Task: estimate the MACE-MPA-0 (machine-learned potential) result for FeGa3 (space group P42/mnm, tetragonal).
Answer: lowest optical phonon at the zone centre (negative if imaginary) 43.55 cm⁻¹

Task: estimate the optB88-vdW result for CuNbPt (space group P-6m2, hexagonal).
Answer: density of states within about 0.2 eV of the Fermi level 0.716 states/eV per atom, mean Fermi velocity 4.764 10⁵ m/s, Drude plasma energy (mean over directions) 5.983 eV, Drude plasma energy (in the basal plane) 5.625 eV, Drude plasma energy (along c) 6.641 eV and resistivity times mean free path, ρλ (mean over directions) 7.722 10⁻¹⁶ Ω m²

Task: estimate the DFT-LDA result for CaCl4Na2 (space group Cmmm, orthorhombic).
Answer: volume 23 Å³ per atom

Q: What does GGA-PBEsol give for Pd7V (space group I4/mmm, tetragonal) (remark: without LO-TO splitting)?
A: The highest zone-center phonon is 230 cm⁻¹.

Q: What does PET-OMat-S (machine-learned potential) give for Al3CuPd2 (space group P-3m1, trigonal)?
A: The bulk modulus is 138 GPa.

Task: estimate the GGA-PBEsol result for SnTi2 (space group I4/mmm, tetragonal).
Answer: lowest optical phonon at the zone centre (negative if imaginary) 194.3 cm⁻¹

Task: estimate the r²SCAN result for AgCs4O2RbTe (space group P4/mmm, tetragonal).
Answer: static dielectric constant 9

Task: estimate the r²SCAN result for Fe5Ga (space group C2/m, monoclinic).
Answer: formation energy -0.1 eV per atom

Q: What does HSE06+BSE give for Ca2MgTe3 (space group P-3m1, trigonal)?
A: The refractive index at 589 nm with excitons is 2.968.

Task: estimate the PET-OMat-S (machine-learned potential) result for AuCa2Pd (space group Fm-3m, cubic) (+0.5% biaxial strain parallel to (110)).
Answer: lowest optical phonon at the zone centre (negative if imaginary) 45.15 cm⁻¹

Q: What does r²SCAN give for Cs2Li2MgS4Zn (space group C222, orthorhombic) (remark: doubtful)?
A: The hole mass (harmonic mean over directions) is 1.765 m_e.

Task: estimate the HSE12s result for Cd2HgS3SeZn (space group Pm, monoclinic).
Answer: bulk modulus 60 GPa

Q: What does optB88-vdW give for GeS2Se4Sn2 (space group P3m1, trigonal)?
A: The shear modulus (Hill average) is 16.67 GPa, the Young's modulus (Hill average) is 42.98 GPa, the elastic constant C11 is 97.48 GPa, the elastic constant C12 is 33.64 GPa, the elastic constant C13 is 18.73 GPa and the elastic constant C33 is 29.01 GPa.

Task: estimate the GGA-PBEsol result for CuPtSnZr (space group F-43m, cubic).
Answer: formation energy -0.6 eV per atom

Q: What does HSE give for AgBa2CCo (space group P4/mmm, tetragonal)?
A: The formation energy is 0.2 eV per atom.

Q: What does DD-RSH-CAM give for Mg2GaPN4 (space group Pmn21)?
A: The calculated band gap is 5.0 eV.

Q: What does PBEsol+SOC give for RuAlO4 (space group P21/c)?
A: The magnetic moment is 0.1 μB per atom.

Q: What does GGA-PBEsol give for Br4CsOTa (space group C2, monoclinic)?
A: The volume is 30 Å³ per atom.

Task: estimate the HISS result for MgY2Zn6 (space group P-3m1, trigonal).
Answer: calculated band gap 0.0 eV

Task: estimate the r²SCAN+SOC result for TiNbTa4C6 (space group C2/m).
Answer: density of states within about 0.4 eV of the Fermi level 0.302 states/eV per atom and energy of mixing from TiTa2C3 and NbTa2C3 in the Immm structure -3.207 meV/atom

Q: What does r²SCAN+D3(BJ)-ATM give for CaCdH2O2F2 (space group Pm) (remark: without LO-TO splitting)?
A: The highest zone-center phonon is 3604 cm⁻¹.

Task: estimate the PBEsol+DMFT result for ZrMn2O6 (space group P-31m) (remark: not the ground state).
Answer: largest lasting moment of a d shell in the paramagnet 2.910 μB and largest instantaneous moment of a d shell 3.113 μB

Q: What does rMS-RPBEl give for As2BeSr2 (space group Cmc21, orthorhombic)?
A: The density of states within about 0.2 eV of the Fermi level is 0.053 states/eV per atom.

Q: What does GGA-PBEsol give for Rb2KTlI4 (space group P2/m) (-1.2% uniaxial strain along [100])?
A: The energy relative to the unstrained cell is 0.197 meV/atom and the uniaxial stress, positive in tension is -0.116 GPa.